Simulation summary

formula; symmetry; case; theory; frequency of the lowest Γ-point optical mode (negative values denote imaginary frequencies) [cm^-1]
Rh3Ga2Al; P4/mmm, No. 123; lattice parameters set to Co3Ga2Al values; BEEF-vdW; 128.5
BaGeAs2O8; C2/m; -0.5% biaxial strain in the (001) plane; SevenNet-l3i5+D3(BJ) (machine-learned potential); 63.86
Cu2SiO3; Cmc21, No. 36; (100) biaxial strain, ε = -1.6%; PET-MAD-S 1.6+D3(BJ) (machine-learned potential); 54.41
silver zinc tin sulfide; I-42m, No. 121; (001) biaxial strain, ε = +1.5%; PBEsol; 46.37
FeRh3Al2; P4/mmm, No. 123; -1.5% axial strain in the [100] direction; SevenNet-l3i5 (machine-learned potential); 87.75
Y3Co2Zn; P4/mmm; -; r2SCAN; 74.93
MgRhPdZn; F-43m, No. 216; -; HSE06; 159.7
Hf3ZrN4; Cmmm, No. 65; -; MACE-MPA-0 (machine-learned potential); 82.20